| compound | space group | theory | result |
|---|---|---|---|
| Zr2MoN | Immm | PET-MAD-S 1.6 (machine-learned potential) | lowest optical phonon frequency at Γ (imaginary shown as negative) 139.1 1/cm |
| Sc3CuRh2Ga3 | P-62m | LDA | mean density of states in a window of roughly ±0.2 eV centred on EF 0.644 states/eV per atom |